Simulation summary

[DFT (LDA)] Lu-doped polar orthorhombic Hf₀.₅Zr₀.₅O₂ (Pca2₁) with Lu on 6.25% of cation sites and charge-compensating vacancies on 1.56% of O sites, on a (111) polar-phase template at -2% epitaxial strain, in its own energetically favored orientation, one Hf₁₅Zr₁₅Lu₂O₆₃ quasirandom configuration (remark: not checked against measurements): energy referenced to the polar Pca21 film = -0.7 meV per formula unit
[r2SCAN+rVV10] O-deficient, Mg-doped monoclinic Hf₀.₅Zr₀.₅O₂ (P21/c), 3.12% of cation sites holding Mg and 1.56% of O sites empty for charge neutrality, on a (001) polar-phase template at +1% epitaxial strain, in its own energetically favored orientation, one Zr₁₆Hf₁₅MgO₆₃ quasirandom configuration (remark: not checked against measurements): energy referenced to the polar Pca21 film = -36.8 meV per formula unit
[r2SCAN+rVV10] antipolar Pbca phase of ZrO₂ with La substituted on 6.25% of the cation sites and 1.56% of the O sites vacant for charge compensation, on a (001) polar-phase template at 0% epitaxial strain, in its own energetically favored orientation, one Zr₃₀La₂O₆₃ quasirandom configuration (remark: not checked against measurements): energy referenced to the polar Pca21 film = -5.2 meV per formula unit
[DFT (LDA)] polar orthorhombic ZrO₂ (No. 29) with 3.12% of the anions replaced by N and 1.56% of the O sites vacant to balance charge, in its most stable orientation for a coherent match to the (111) plane of the polar polymorph under 0% biaxial strain, Zr₃₂O₆₁N₂ supercell (remark: not checked against measurements): energy referenced to the polar Pca21 film = 0.0 meV per formula unit
[DFT (r2SCAN)] antipolar orthorhombic (Pbca) Hf0.5Zr0.5O2 with Ca on 6.25% of the cation sites and compensating vacancies on 3.12% of the O sites, clamped to the polar phase's (111) plane at 0% biaxial strain, in its own lowest orientation, one quasi-random Hf15Zr15Ca2O62 cell (remark: not checked against measurements): energy referenced to the polar Pca21 film = -14.2 meV per formula unit
[DFT-PBEsol] Al:HfO₂ in the non-polar Pbcn phase, with Al on 12.5% of cation sites and compensating V_O on 3.12% of O sites, on a (001) polar-phase template at -2% epitaxial strain, in its own energetically favored orientation, one Hf₂₈Al₄O₆₂ quasirandom configuration (remark: not checked against measurements; a more distorted form of the stress-free polar phase is lower): energy referenced to the polar Pca21 film = -20.0 meV per formula unit
[DFT (r2SCAN)] polar orthorhombic ZrO₂ with Sn substituting for 6.25% of the cations, on a (001) polar-phase template at 0% epitaxial strain, in its own energetically favored orientation, one Zr₃₀Sn₂O₆₄ quasirandom configuration (remark: not checked against measurements): energy referenced to the polar Pca21 film = 0.0 meV per formula unit
[DFT (r2SCAN)] monoclinic (P21/c) HfO2 with Sr on 3.12% of the cation sites and compensating vacancies on 1.56% of the O sites, clamped to the polar phase's (001) plane at +2% biaxial strain, in its own lowest orientation, one quasi-random Hf31SrO63 cell (remark: not checked against measurements): energy referenced to the polar Pca21 film = -78.1 meV per formula unit
[DFT (r2SCAN)] monoclinic (P21/c) HfO2 with Y on 6.25% of the cation sites and Ta on 6.25% of the cation sites, clamped to the polar phase's (001) plane at 0% biaxial strain, in its own lowest orientation, one quasi-random Hf28Y2Ta2O64 cell (remark: not checked against measurements): energy referenced to the polar Pca21 film = -45.8 meV per formula unit
[DFT (r2SCAN)] Sr-doped polar orthorhombic HfO₂ (Pca2₁) with Sr on 6.25% of cation sites and charge-compensating vacancies on 3.12% of O sites, on a (111) polar-phase template at -2% epitaxial strain, in its own energetically favored orientation, one Hf₃₀Sr₂O₆₂ quasirandom configuration (remark: not checked against measurements): energy referenced to the polar Pca21 film = 0.0 meV per formula unit
[DFT-PBEsol] tetragonal (P42/nmc) HfO2 with La on 6.25% of the cation sites and compensating vacancies on 1.56% of the O sites, clamped to the polar phase's (111) plane at +2% biaxial strain, in its own lowest orientation, one quasi-random Hf30La2O63 cell (remark: the same calculation in r2SCAN+rVV10 missed its lab check; the tetragonal cell is distorted, and is tetragonal only on average): energy referenced to the polar Pca21 film = 7.9 meV per formula unit
[DFT-PBEsol] Y:HfO₂ in the non-polar Pbcn phase, with Y on 6.25% of cation sites and compensating V_O on 1.56% of O sites, on a (001) polar-phase template at -3% epitaxial strain, in its own energetically favored orientation, one Hf₃₀Y₂O₆₃ quasirandom configuration (remark: not checked against measurements): energy referenced to the polar Pca21 film = 24.8 meV per formula unit
[DFT (r2SCAN)] tetragonal (P42/nmc) Hf0.5Zr0.5O2 with Zn on 3.12% of the cation sites and compensating vacancies on 1.56% of the O sites, clamped to the polar phase's (001) plane at 0% biaxial strain, in its own lowest orientation, one quasi-random Zr16Hf15ZnO63 cell (remark: the same calculation in r2SCAN+rVV10 missed its lab check; the tetragonal cell has distorted in this method): energy referenced to the polar Pca21 film = 39.3 meV per formula unit
[HSE06 on r2SCAN+rVV10 geometries] Ce-doped t-ZrO₂ (P42/nmc, 12.5% Ce on cation sites), on a (111) polar-phase template at 0% epitaxial strain, in its own energetically favored orientation, one Zr₂₈Ce₄O₆₄ quasirandom configuration (remark: the same calculation in r2SCAN+rVV10 missed its lab check): energy referenced to the polar Pca21 film = 16.3 meV per formula unit
[DFT-PBEsol] O-deficient, Er-doped monoclinic ZrO₂ (P21/c), 6.25% of cation sites holding Er and 1.56% of O sites empty for charge neutrality, on a (001) polar-phase template at 0% epitaxial strain, in its own energetically favored orientation, one Zr₃₀Er₂O₆₃ quasirandom configuration (remark: not checked against measurements): energy referenced to the polar Pca21 film = -36.9 meV per formula unit
[DFT-PBEsol] (Y, Ta):Hf₀.₅Zr₀.₅O₂, antipolar orthorhombic Pbca, Y/(all cations) = 6.25%, Ta/(all cations) = 6.25%, on a (001) polar-phase template at +2% epitaxial strain, in its own energetically favored orientation, one Hf₁₄Zr₁₄Y₂Ta₂O₆₄ quasirandom configuration (remark: not checked against measurements): energy referenced to the polar Pca21 film = -18.6 meV per formula unit
[r2SCAN+rVV10] antipolar Pbca phase of Hf₀.₅Zr₀.₅O₂ with Y substituted on 12.5% of the cation sites and 3.12% of the O sites vacant for charge compensation, on a (001) polar-phase template at +2% epitaxial strain, in its own energetically favored orientation, one Hf₁₄Zr₁₄Y₄O₆₂ quasirandom configuration (remark: not checked against measurements): energy referenced to the polar Pca21 film = -17.6 meV per formula unit
[r2SCAN+rVV10] O-deficient, Gd-doped monoclinic HfO₂ (P21/c), 6.25% of cation sites holding Gd and 1.56% of O sites empty for charge neutrality, on a (001) polar-phase template at -3% epitaxial strain, in its own energetically favored orientation, one Hf₃₀Gd₂O₆₃ quasirandom configuration (remark: not checked against measurements): energy referenced to the polar Pca21 film = -10.4 meV per formula unit
[DFT-PBEsol] ZrO₂ in the tetragonal P42/nmc phase with 6.25% lanthanum and 6.25% niobium substitution on the cation sublattice, on a (001) polar-phase template at -2% epitaxial strain, in its own energetically favored orientation, one Zr₂₈La₂Nb₂O₆₄ quasirandom configuration (remark: the same calculation in r2SCAN+rVV10 missed its lab check): energy referenced to the polar Pca21 film = -12.9 meV per formula unit
[r2SCAN+rVV10] tetragonal (P42/nmc) Hf0.5Zr0.5O2 with Ti on 12.5% of the cation sites, clamped to the polar phase's (111) plane at -2% biaxial strain, in its own lowest orientation, one quasi-random Hf14Zr14Ti4O64 cell (remark: this method missed its lab check; the tetragonal cell is distorted, and is tetragonal only on average): energy referenced to the polar Pca21 film = 2.4 meV per formula unit
[HSE06 on r2SCAN+rVV10 geometries] Ti-doped t-HfO₂ (P42/nmc, 12.5% Ti on cation sites), on a (111) polar-phase template at 0% epitaxial strain, in its own energetically favored orientation, one Hf₂₈Ti₄O₆₄ quasirandom configuration (remark: the same calculation in r2SCAN+rVV10 missed its lab check; the tetragonal cell is distorted, and is tetragonal only on average): energy referenced to the polar Pca21 film = 13.9 meV per formula unit
[DFT (LDA)] O-deficient, Ga-doped monoclinic ZrO₂ (P21/c), 6.25% of cation sites holding Ga and 1.56% of O sites empty for charge neutrality, on a (001) polar-phase template at -1% epitaxial strain, in its own energetically favored orientation, one Zr₃₀Ga₂O₆₃ quasirandom configuration (remark: not checked against measurements): energy referenced to the polar Pca21 film = -22.0 meV per formula unit
[DFT (r2SCAN)] polar orthorhombic (Pca21) HfO2 with Ca on 6.25% of the cation sites and compensating vacancies on 3.12% of the O sites, clamped to the polar phase's (001) plane at 0% biaxial strain, in its own lowest orientation, one quasi-random Hf30Ca2O62 cell (remark: not checked against measurements): energy referenced to the polar Pca21 film = 0.0 meV per formula unit
[DFT (LDA)] Gd-doped tetragonal (P42/nmc) Hf₀.₅Zr₀.₅O₂ with Gd on 12.5% of cation sites and compensating vacancies on 3.12% of O sites, on a (111) polar-phase template at -2% epitaxial strain, in its own energetically favored orientation, one Hf₁₄Zr₁₄Gd₄O₆₂ quasirandom configuration (remark: the same calculation in r2SCAN+rVV10 missed its lab check; the tetragonal cell is distorted, and is tetragonal only on average; nearer to cubic than to tetragonal): energy referenced to the polar Pca21 film = -52.5 meV per formula unit
[DFT (LDA)] O-deficient, Gd-doped monoclinic HfO₂ (P21/c), 12.5% of cation sites holding Gd and 3.12% of O sites empty for charge neutrality, on a (001) polar-phase template at 0% epitaxial strain, in its own energetically favored orientation, one Hf₂₈Gd₄O₆₂ quasirandom configuration (remark: not checked against measurements): energy referenced to the polar Pca21 film = -11.9 meV per formula unit
[HSE06 on r2SCAN+rVV10 geometries] Be-doped tetragonal (P42/nmc) Hf₀.₅Zr₀.₅O₂ with Be on 3.12% of cation sites and compensating vacancies on 1.56% of O sites, on a (111) polar-phase template at 0% epitaxial strain, in its own energetically favored orientation, one Zr₁₆Hf₁₅BeO₆₃ quasirandom configuration (remark: the same calculation in r2SCAN+rVV10 missed its lab check): energy referenced to the polar Pca21 film = 23.9 meV per formula unit
[r2SCAN+rVV10] tetragonal (P42/nmc) HfO2 with N on 3.12% of the anion sites and compensating vacancies on 1.56% of the O sites, clamped to the polar phase's (111) plane at +2% biaxial strain, in its own lowest orientation, Hf32O61N2 cell (remark: this method missed its lab check; the tetragonal cell is distorted, and is tetragonal only on average): energy referenced to the polar Pca21 film = 23.1 meV per formula unit
[DFT (r2SCAN)] La-doped polar orthorhombic Hf₀.₅Zr₀.₅O₂ (Pca2₁) with La on 12.5% of cation sites and charge-compensating vacancies on 3.12% of O sites, on a (001) polar-phase template at 0% epitaxial strain, in its own energetically favored orientation, one Hf₁₄Zr₁₄La₄O₆₂ quasirandom configuration (remark: not checked against measurements): energy referenced to the polar Pca21 film = 0.0 meV per formula unit
[DFT (LDA)] Ba-doped polar orthorhombic HfO₂ (Pca2₁) with Ba on 6.25% of cation sites and charge-compensating vacancies on 3.12% of O sites, on a (001) polar-phase template at 0% epitaxial strain, in its own energetically favored orientation, one Hf₃₀Ba₂O₆₂ quasirandom configuration (remark: not checked against measurements): energy referenced to the polar Pca21 film = 0.0 meV per formula unit
[r2SCAN+rVV10] m-phase Hf₀.₅Zr₀.₅O₂ (P21/c), uncompensated V_O site fraction 3.12%, on a (111) polar-phase template at 0% epitaxial strain, in its own energetically favored orientation, one Hf₁₆Zr₁₆O₆₂ quasirandom configuration (remark: not checked against measurements; the monoclinic phase is strongly distorted): energy referenced to the polar Pca21 film = 53.0 meV per formula unit
[DFT-PBEsol] HfO₂ + 6.25 at.% Sn (cation basis), orthorhombic Pbca, antipolar, on a (111) polar-phase template at 0% epitaxial strain, in its own energetically favored orientation, one Hf₃₀Sn₂O₆₄ quasirandom configuration (remark: not checked against measurements): energy referenced to the polar Pca21 film = -14.6 meV per formula unit
[DFT (r2SCAN)] tetragonal (P42/nmc) ZrO2 with Sr on 6.25% of the cation sites and compensating vacancies on 3.12% of the O sites, clamped to the polar phase's (111) plane at 0% biaxial strain, in its own lowest orientation, one quasi-random Zr30Sr2O62 cell (remark: the same calculation in r2SCAN+rVV10 missed its lab check): energy referenced to the polar Pca21 film = -4.0 meV per formula unit